1. La5In3O in No. 69, Sn substitutional on In (9-fold site), 1 out of 12: PBEsol substitution energy -0.82 eV
2. Mg4Zn3 in No. 191, In substitutional on Mg (14-fold site), 1 out of 24: r2SCAN substitution energy 0.18 eV